First-principles data

- freestanding ZrO2 membrane with (101) faces and 8 cation layers, derived from the polar oIII polymorph (Pca2_1), polar axis c, at +3% biaxial strain, with 1 × (OH⁻ added on the positive face and H⁺ added on the negative face) per 39 Å² cell: one-shot HSE06 on r²SCAN+rVV10 orbitals and geometries (remark: not checked against measurements; the bare film is only metastable) energy change from the bare film (per pair of charges put on the faces, taking up H2O, negative if favorable) -2.031 eV
- hydroxyl-covered (0001) facet of hexagonal-phase La2O3 (10.0 OH/nm²), band of the antisymmetric La-O stretch of O bonded to Hf and three La (mixed with the Hf-O stretch of OH bonded to Hf and two La; skeletal bend at La bonded to eight O; one mode per cell) at the reacting site before the step O-HfCl3* + H2O → O-HfCl2(OH)* + HCl (earlier: HfCl4 binds at O-H and loses Cl as HCl), 1.2 nm² cell: rev-vdW-DF2 (remark: such values missed their lab check in r2SCAN+rVV10; one of several forms of this termination) harmonic wavenumber 412 cm-1
- gas-phase dissociative ionization WCl5(py) + e⁻ → WCl5 + C5H5N⁺ + 2 e⁻, py: pyridine: ωB97M-V//ωB97X-D3(BJ) (remark: not checked against measurements) thermochemical threshold energy at 0 K 10.43 eV
- Sr:ZrO2, monoclinic P21/c, with Sr on 3.12% of cation sites, compensating V_O on 1.56% and uncompensated V_O on 1.56% of O sites, stress-free, one quasi-random Zr31SrO62 cell: r²SCAN+rVV10 mean Bader charge of Sr 1.53 e, mean Bader charge of Zr 2.64 e, mean Bader charge of O -1.34 e
- HfO2 (space group Pca21, No. 29), Si dopant on a Hf site neighboring a N dopant on an O site, charge 0, spin 1/2, on the O site with 3 Hf at a mean 2.10 Å, about C1 symmetry, nucleus: Hf with 6 O at 2.11 to 2.29 Å and 1 N at 2.29 Å, 2.29 Å from the atom with the most spin: DD-PBE0 on HSE06 geometries (remark: this charge is never the stable one; the electron may be partly the host's own) net spin on the atom (in its Voronoi cell) -0.007 electrons
- an O vacancy with added 2 H near the interface of amorphous ZrO2 on amorphous SiO2, 0.3 Å into the amorphous ZrO2 from interface 1: HSE (remark: one site in one model; the passivant doesn't stay bonded at the defect) net spin moment (charge state +4) 0.00 μB
- a-In–Ga–Zn–O with cation ratio In:Ga:Zn = 1:1:2, O atom (bonded to 2 Ga and 1 Zn; 3.54 Å from the defect) at an O vacancy (charge +2; the missing O was bonded to 1 Ga and 3 Zn; nearest metals Zn at 2.1 Å, Zn at 2.3 Å, Ga at 2.9 Å, Zn at 2.9 Å and Zn at 3.4 Å): r²SCAN (remark: not checked against measurements; a learned potential made the glass; without the cell's charged background, about 0.2 eV higher per unit of positive charge; with the core hole its sign may differ) initial-state O 1s binding-energy shift (relative to its element's mean in the defect-free film) 0.03 eV, initial-state O 1s binding-energy shift (relative to the same atom without the defect) 0.12 eV
- monoclinic (P21/c) HfO2 with Sr on 3.12% of the cation sites and Nb on 6.25% of the cation sites, stress-free, one quasi-random Hf29Nb2SrO64 cell: HSE mean static permittivity (at fixed strain) 18.3, lowest principal static permittivity (at fixed strain) 15.0, middle principal static permittivity (at fixed strain) 19.0, highest principal static permittivity (at fixed strain) 20.9
- the reaction CoCp(CO)2* → CoCp(CO)* + CO* on Si-terminated CoSi2(111) precovered with 6.1 I per nm², 1.49 nm² cell: harmonic transition-state theory on optB88-vdW//rev-vdW-DF2 (remark: the same calculation in rev-vdW-DF2 missed its lab check on clean surfaces' barriers; the layer rearranges into a higher form than its reference, and a lower one may exist; the search may have missed a lower arrangement of the layer; may be too fast, as any rise to the separated fragments isn't counted) log10 of the forward rate constant in s⁻¹ (200 °C) -8.8, log10 of the forward rate constant in s⁻¹ (300 °C) -5.6, log10 of the forward rate constant in s⁻¹ (400 °C) -3.3, log10 of the reaction probability per collision from the gas (300 °C, if the layer doesn't block it) -17.0
- β-Ga2O3(-201) slab in vacuum (6 cation layers, bulk space group C2/m), indexed on a 12.2 × 3.0 × 5.8 Å cell, 2×1 cell, with 1 × (O replaced by 2 Cl) on each face per 45 Å² cell: r²SCAN+rVV10 (remark: not checked against measurements) mean bond length of Cl bound to 1 cation (at the surface) 2.12 Å, mean Bader charge of Cl bound to 1 cation (at the surface) -0.57 e, mean bond length of Cl bound to 3 cations (at the surface) 2.45 Å, mean Bader charge of Cl bound to 3 cations (at the surface) -0.59 e, mean bond length of O bound to 3 cations (at the surface) 1.88 Å, mean Bader charge of O bound to 3 cations (at the surface) -1.28 e
- diamond cubic Si (space group Fd-3m), Ga on Si's site next to interstitial Ni, in its lowest form at each charge: r²SCAN transition level above valence band (0/-1) 0.35 eV, pressure coefficient of the transition level's height above the valence band (0/-1) -17 meV/GPa, pressure coefficient of the transition level's depth below the conduction band (0/-1) -1 meV/GPa
- Si0.5Ge0.5(100)-2×1 passivated with one chlorine atom per dimer atom, recoil ejection of GeCl from the surface, kick 50° from the outward normal at a random open azimuth to the group GeCl as a whole, which has 2 Ge-Ge and 1 Ge-Si bonds to the surface and whose Ge lies 2.05 Å below the highest atom, 1.22 nm² cell at 0 K, one trajectory after a recoil of 8.153 eV: r²SCAN molecular dynamics rise of the GeCl (at 22.01 fs) 0.52 Å, rise of the GeCl (at 48.74 fs) 1.04 Å, rise of the GeCl (at 77.84 fs) 1.50 Å, rise of the GeCl (at 111.41 fs) 2.00 Å, rise of the GeCl (at 149.15 fs) 2.55 Å, rise of the GeCl (at 180.83 fs) 3.01 Å
- bare AlN(10-10) surface, surface Al atom (bonded to 4 N; level with the adsorbate-free surface's top heavy atom) beside reacted F2 (split into 2 × F (on Al)), coverage 1.08 per nm²: PBEsol ΔSCF on r²SCAN+rVV10 geometries (remark: its lab check passed, but had no case like this; its calibration, in a metal, may not carry over; other products may be lower) core-level Al 2p3/2 binding energy (from the vacuum level of the adsorbate-free surface, calibrated to one measured line) 77.79 eV
- isolated germanium adatom on an unsupported 2H-MoTe2 monolayer: r²SCAN+rVV10+SOC (remark: such values missed their lab check) transition level above valence band (0/-1) 1.29 eV, transition level below conduction band (0/-1) -0.26 eV, transition level relative to the vacuum level (0/-1) -3.65 eV
- prereaction complex for the ligand exchange Sc(C2H5)Cl2(g) + Zn(C2H5)2(g) → Sc(C2H5)2Cl(g) + Zn(C2H5)Cl(g), singlet: ωB97M-V//ωB97X-D3(BJ) (remark: not checked against measurements) enthalpy at 298 K relative to the separated reactants -119.6 kJ/mol
- rhombohedral perovskite LaAlO3, O vacancy neighboring a Mg dopant on an Al site, charge +1, atom: Mg with 5 O at 1.90 to 1.97 Å, part of the defect: HSE06 ΔSCF on r²SCAN geometries (remark: such values missed their lab check, which had only other elements; the frozen core may make Mg's shifts 10 to 20% too large) core-level Mg 2p binding-energy shift (relative to Mg on Al's site at charge -1) 0.67 eV
- TaSi2 (space group P6222, No. 180), B at a vacancy trap on the Si sublattice, B next to 7 Si and 5 Ta: PBEsol on rescaled r²SCAN geometries (remark: not checked against measurements) binding energy of interstitial B to the vacancy (positive if they attract, without zero-point energy) 2.34 eV, binding energy of interstitial B to the vacancy (positive if they attract, with zero-point energy from r2SCAN) 2.40 eV
- alpha-Al2O3, Ga dopant on an Al site neighboring a C dopant on an Al site, charge 0, spin 1/2, about C1 symmetry, nucleus: C with 3 O at 1.38 to 1.39 Å, part of the defect and with the most spin: DD-PBE0 on HSE06 geometries (remark: this charge is never the stable one) isotropic ¹³C hyperfine coupling a 380 MHz, axial ¹³C hyperfine coupling b (A∥ = a + 2b) 80.8 MHz, net spin on the atom (in its Voronoi cell) 0.679 electrons
- amorphous In-Ga-Zn oxide (In:Ga:Zn = 4:1:1), O atom (bonded to 1 In, 1 Ga and 1 Zn; to 3 In and 1 Ga without the defect; 2.33 Å from the defect) at an O vacancy with one H 4.1 Å away (charge -1; as H on metal; the missing O was bonded to 3 In and 1 Ga; the metals nearest to the vacant site are In at 1.6 Å, In at 1.7 Å, In at 2.5 Å, In at 3.3 Å and In at 3.4 Å): LAK on r²SCAN geometries (remark: such values missed their lab check; a learned potential made the glass; it may ionize in a larger cell; metals trap two of the electrons, and in HSE06 such forms are almost never as stable as charge +1) quadrupole coupling C_Q of ¹⁷O 2.68 MHz
- bare β-Si3N4(0001), C atom (in C5H5Mg; bonded to H and 2 C, and to N of the surface) of reacted MgCp2 (split into C5H5Mg (on N and Si) and C5H5 (on Si)), coverage 0.67 per nm²: r²SCAN on r²SCAN+rVV10 geometries (remark: the surface is metastable, as it has a lower form; other products may be lower) Bader charge of C (ground state) 0.34 e, Bader charge of C (with the core hole, counting its charge) -0.66 e, adsorbate's gain of Bader electrons with the core hole (which overstates the charge transfer) 0.74
- reaction Rh(C2H4)2(acac)* → Rh(C2H4)(acac)* + C2H4* on Rh(111) precovered with 5.1 C2H5 per nm², 1.57 nm² cell, acac: acetylacetonate: RPBE//rev-vdW-DF2 (remark: the barrier may be too high, as the path starts above the reactants' lowest state; no saddle, and the path may rise further) energy of the proposed path's top relative to the gas-phase reactant 3.00 eV
- h-BN, Be dopant on a B site neighboring a B antisite on the N site, at the measured lattice, charge 0, spin 1/2, about Cs symmetry, nucleus: B with 2 N at 1.41 to 1.47 Å and 1 B at 1.59 Å, 1.59 Å from the atom with the most spin, mean of 2 alike: PBEsol on HSE06 geometries isotropic ¹¹B hyperfine coupling a -16.4 MHz, axial ¹¹B hyperfine coupling b (A∥ = a + 2b) 3.35 MHz, quadrupole coupling eQVzz/h of ¹¹B 3.80 MHz, net spin on the atom (in its Voronoi cell) 0.063 electrons
- gaseous MoMe(CO)3, name: tricarbonyl(methyl)molybdenum: G0W0@ωB97X-D3(BJ)//ωB97X-D3(BJ) (remark: not checked against measurements) binding energy of occupied level 13 (counted from the highest, with levels of like energy grouped) 21.8 eV, binding energy of occupied level 14 (counted from the highest, with levels of like energy grouped) 34.3 eV
- fully NH-covered TiN(111), with NH on the N sites that continue the bulk lattice, F atom (in F3Ti; bonded to Ti; one of 3 alike) of the adsorbed product of the step N-H* + TiF4 → N-TiF3* + HF, coverage 1.08 per nm²: PBEsol ΔSCF on r²SCAN+rVV10 geometries (remark: its lab check passed, but had no case like this; an idealized termination; the product may have lower forms) core-level F 1s binding energy (from the Fermi level, calibrated to one measured line) 685.29 eV
- bond-breaking step Mo(CH2CHCHCH2)3* → Mo(CH2CHCHCH2)2(CH2CHCCH2)* + hydrogen adatom on molybdenum (110) with a preadsorbed NH density of 9.1 nm⁻², 1.75 nm² cell: harmonic transition-state theory on r²SCAN+rVV10//rev-vdW-DF2 (remark: the same calculation in rev-vdW-DF2 missed its lab check on clean surfaces' barriers; the layer has a lower arrangement that the search missed; any barrier to entering the layer is left out; may be too fast, as any rise to the separated fragments isn't counted) log10 of the reaction probability per collision from the gas (300 °C, if the layer doesn't block it) 0.0
- gaseous GeMe3(acac), name: (acetylacetonato)trimethylgermane: G0W0@ωB97X-D3(BJ)//ωB97X-D3(BJ) (remark: not checked against measurements) binding energy of occupied level 20 (counted from the highest, with levels of like energy grouped) 21.9 eV, binding energy of occupied level 21 (counted from the highest, with levels of like energy grouped) 22.5 eV, binding energy of occupied level 22 (counted from the highest, with levels of like energy grouped) 22.8 eV, binding energy of occupied level 23 (counted from the highest, with levels of like energy grouped) 23.8 eV, binding energy of occupied level 24 (counted from the highest, with levels of like energy grouped) 24.7 eV, binding energy of occupied level 25 (counted from the highest, with levels of like energy grouped) 31.3 eV
- HfF4(100), ligand transfer F* + AlCl(CH3)2 → CH3* + AlFCl(CH3), which hands CH3 to a top Hf atom (originally bonded to 6 F; already with 2 CH3 in place of as many F), 1.52 nm² cell: HSE06-D3(BJ)//r²SCAN+rVV10 (remark: not checked against measurements; other bonds change too) reaction energy (from the separated reactants to the adsorbed products, before desorption) -0.52 eV
- O/Ru(0001) at θ = 1/4 ML, hcp hollow sites, (2×2), band of the antisymmetric Ru-O stretch of O bonded to three Ru and Si (one mode per cell) at the reacting site after the step SiMe3(NMe2) → SiMe3* + NMe2*, 1.0 nm² cell: rev-vdW-DF2 (remark: the product may have lower forms) mean length of the stretching bonds 2.203 Å
- an O vacancy with added NH near the interface of amorphous Al2O3 on amorphous InGaZnO4, 0.7 Å into the amorphous InGaZnO4 from interface 2: HSE (remark: one site in one model; the glass itself may hold the carrier; the passivant doesn't stay bonded at the defect; includes a wider rearrangement of the stack; an unsure charge correction; this method missed its lab check) transition level above valence band of amorphous InGaZnO4 (+6/+2) 0.98 eV
- a-InZnO (In:Zn = 5:1), H atom (neighbours Zn at 1.62 Å (which has 3 O), In at 1.90 Å (5 O); nearest O at 2.72 and 2.77 Å) at an O vacancy holding one H (charge +1; as H on metal; the missing O was bonded to 2 In and 1 Zn; nearest metals Zn at 1.9 Å, In at 2.2 Å, In at 2.6 Å, Zn at 2.7 Å and In at 3.3 Å): HSE06 on r²SCAN geometries (remark: such values missed their lab check, which had only other elements; a learned potential made the glass; includes a lasting rearrangement of the glass) quadrupole coupling C_Q of ²H 0.069 MHz, field-gradient asymmetry η 0.37
- near-interface N_O in an a-HfO2/a-InGa3Zn2O8 stack, 0.1 Å into the amorphous InGa3Zn2O8 from interface 1, at a site bonded to 2 Hf + 1 In: HISS (remark: one site in one model; the glass itself may hold the carrier; includes a wider rearrangement of the stack; not converged with the cell's size; the same calculation in HSE06 missed its lab check) transition level above valence band of amorphous InGa3Zn2O8 (+4/+3) 3.06 eV, transition level above valence band of amorphous InGa3Zn2O8 (+3/+2) 3.48 eV, transition level above valence band of amorphous InGa3Zn2O8 (+2/-1) 3.41 eV
- α-quartz GeO2 (space group P3121, No. 152), Si dopant on a Ge site neighboring an Al dopant on a Ge site, charge +1, spin 1, about C1 symmetry, nucleus: O with 1 Si at 1.60 Å and 1 Ge at 1.76 Å, 4.94 Å from the atom with the most spin: DD-PBE0 on HSE06 geometries isotropic ¹⁷O hyperfine coupling a -4.34 MHz, axial ¹⁷O hyperfine coupling b (A∥ = a + 2b) -4.54 MHz, quadrupole coupling eQVzz/h of ¹⁷O -6.30 MHz, net spin on the atom (in its Voronoi cell) 0.047 electrons